When GaCd₂CuS₄(010) [Cm, No. 8] (5.8 Å film) is calculated with HSE06, the CBM depth below vacuum is 3.71 eV. When the (010) surface of In5NP3As [Cm] (4.0 Å film) is calculated with HISS, the CBM depth below vacuum is 3.43 eV. We ran PBEsol on HgMgSe₂(010) [Cm, No. 8] (4.3 Å film) and found that its CBM depth below vacuum is 3.95 eV. When an isolated sheet of ZnSnTe₂ [P6₃mc, No. 186] (1 layer) is calculated with HSE06+D3(BJ) (remark: doubtful), the CBM depth below vacuum is 4.61 eV. When CaCs₂F₄(001) [I4/mmm, No. 139] (7.4 Å film) is calculated with PBEsol, the CBM depth below vacuum is 0.66 eV. When VNbO₅(010) [P2₁/m, No. 11] (7.4 Å film) is calculated with r2SCAN, the CBM depth below vacuum is 5.03 eV. We ran HSEsol on a neutral Se-site vacancy (next to 3 In and 3 Sb) in a sheet of InSbSe₃ (20-atom cell) and found that its CBM depth below vacuum is 4.56 eV. When Zn₂HgS₃(112̄0) [P3m1, No. 156] (3.9 Å film) is calculated with PBEsol, the CBM depth below vacuum is 3.86 eV. We ran HSE06 on the (010) surface of Bi3AsTe3 [P21/m] (8.6 Å film) and found that its CBM depth below vacuum is 4.57 eV. When 2H-aluminium phosphide(112̄0) (3.9 Å film) is calculated with LDA, the CBM depth below vacuum is 3.98 eV. We ran LDA on a neutral S-on-Ga antisite (next to 1 Ga, 2 S and 1 Se) in a sheet of Ga₂SeS (32-atom cell) (remark: doubtful) and found that its CBM depth below vacuum is 5.56 eV. We ran r2SCAN on Cu₂SiS₃(010) [Fdd2, No. 43] (16.5 Å film) and found that its CBM depth below vacuum is 4.42 eV. We ran HSE12 on Zn₂MgSSe₂(100) [Imm2, No. 44] (9.9 Å film) and found that its CBM depth below vacuum is 3.14 eV. We ran PBEsol on Zn₃HgSe₄(112̄0) [P3m1, No. 156] (10.1 Å film) and found that its CBM depth below vacuum is 4.24 eV. We ran r2SCAN on a slab model of the (001) surface of ScSe₂ (about 10 Å thick) and found that its CBM depth below vacuum is 4.15 eV. We ran PBEsol on ZnCd₄STe₄(100) [Imm2, No. 44] (8.9 Å film) (remark: doubtful: the cells may differ in a second way, such as a distortion that only some of them made, so their differences needn't come from the stated change) and found that its CBM depth below vacuum is 3.97 eV. We ran r2SCAN on STO(100) [P2₁/m, No. 11] (5.4 Å film) and found that its CBM depth below vacuum is 1.12 eV. In the lab, SrTiO3 (perovskite, Pm-3m) shows an electron affinity of 4.1 eV. We ran HSE12s on a neutral I-site vacancy (next to 1 Ge and 2 Sr) in a sheet of SrGe₂I₆ (27-atom cell) (remark: doubtful) and found that its CBM depth below vacuum is 3.74 eV. When Al₃In₂P₅(100) [C2, No. 5] (8.9 Å film) is calculated with HSE06, the CBM depth below vacuum is 3.46 eV. When an isolated sheet of AlGaS₃ [Cmc2₁, No. 36] (2 layers) is calculated with HSEsol, the CBM depth below vacuum is 3.58 eV. When an isolated sheet of InScS₃ [P2₁/m, No. 11] (1 layer) is calculated with vdW-DF2, the CBM depth below vacuum is 4.87 eV. We ran r2SCAN on RuTaO₄(110) [I4₁md, No. 109] (9.6 Å film) and found that its CBM depth below vacuum is 6.24 eV. When the (001) surface of CuPtBiS3 [P212121] (12.5 Å film) is calculated with r2SCAN+D3(BJ)-ATM+SOC, the CBM depth below vacuum is 4.32 eV. When CuBaSbSe₃(010) [P2₁/m, No. 11] (8.2 Å film) is calculated with HISS, the CBM depth below vacuum is 2.85 eV.